- rhombohedral BiFeO3 (space group R3c), -1.5% uniaxial strain along [0001]: GGA-PBEsol (remark: without LO-TO splitting) top optical phonon 565 cm-1; vs experiment: unstrained BiFeO3 (rhombohedral R3c): highest zone-centre phonon 525 cm⁻¹ (bulk sample, E mode, Raman spectroscopy)
- Zn2AuLuY2 (space group P-3m1, No. 164): HSE06 hybrid DFT volume 23 Å³/atom
- Ag2LaAs2 (space group P-3m1): OFR2 energy of formation -0.6 eV/atom
- Zr4Te3Se (space group C2, No. 5): SG4 lowest optical phonon at the zone centre (negative if imaginary) 93.04 cm⁻¹
- ZnCdSSe (space group Cm): GGA-PBEsol lowest optical phonon at the zone centre (negative if imaginary) 40.26 cm⁻¹
- Sr2CaSnTe4 (space group P2/m): HISS+SOC calculated band gap 2.3 eV
- InCu5 (space group C2/m, No. 12): GGA-PBEsol lowest optical phonon at the zone centre (negative if imaginary) 78.44 cm⁻¹
- Cd4SSe2Te (space group Cm, No. 8): r2SCAN meta-GGA hole mass (harmonic mean over directions) 0.260 m_e
- FeRhSrB2 (space group I-4m2, No. 119): GGA-PBEsol bulk modulus 90 GPa
- NiCuW2 (space group P4/mmm, No. 123): r2SCAN meta-GGA density 15.19 g/cm³, mean distance to the nearest neighbour 2.663 Å, lattice constant a 3.766 Å, lattice constant c 3.776 Å, mean distance from the Cu site to its 12 nearest neighbours 2.666 Å
- NiRuGe2 (space group Fm-3m, No. 225): DFT-LDA (remark: doubtful: it includes the strain energy of another functional's geometry) energy of formation -0.1 eV/atom
- C6N4 (space group P21/c, No. 14), under 1 GPa pressure: HSEsol calculated smallest direct gap 2.893 eV